Simulation summary

- Ag3InF8 (P1): r2SCAN meta-GGA mean electron mass 0.82 electron masses
- NaTl2AgI4 (P2/m): r2SCAN+rVV10 mean electron mass 0.40 electron masses
- Tl2PmTbSe4 (P2/m): r2SCAN+rVV10 mean electron mass 0.80 electron masses
- Cs5FeO4 (P2_1/c): r2SCAN+U+rVV10 mean electron mass 0.48 electron masses
- LiAuS (Fddd): r2SCAN meta-GGA mean electron mass 0.24 electron masses
- Ca2CrTiO6 (P21/c): r2SCAN+U mean electron mass 13.00 electron masses
- Cs2PdH4 (P42/mnm): r2SCAN+rVV10 mean electron mass 1.20 electron masses
- LaCuW2O8 (P-1): r2SCAN meta-GGA mean electron mass 1.80 electron masses
- Rb2Ni2PdS4 (Fmmm): r2SCAN meta-GGA mean electron mass 1.30 electron masses
- La2Cu2O2TeSe (P4mm): r2SCAN meta-GGA mean electron mass 0.58 electron masses
- Ca2SnS4 (Pbam): r2SCAN meta-GGA mean electron mass 0.36 electron masses
- Li2CuW2O8 (P-1): r2SCAN meta-GGA mean electron mass 7.40 electron masses
- Cs3Ir2O6 (R-3): r2SCAN meta-GGA mean electron mass 7.00 electron masses
- HgC10N2H8Br2 (Cmmm): r2SCAN+rVV10 mean electron mass 2.90 electron masses
- CaMo2O4 (Pnma): r2SCAN+U mean electron mass 3.90 electron masses
- In6IrO12 (R-3): r2SCAN meta-GGA mean electron mass 11.00 electron masses